Simulation summary

Rb2LiFeF6 [Fm-3m] / r²SCAN+U and HSE06 / frequency of the strongest IR mode 206 cm^-1 / intensity of the strongest IR band 1218 km/mol / total IR intensity 2659 km/mol / largest ωLO among the polar modes 512 cm^-1
Ag3SI (silver sulfoiodide) [R3] / r2SCAN meta-GGA / effective LO phonon energy ħω_LO 13 meV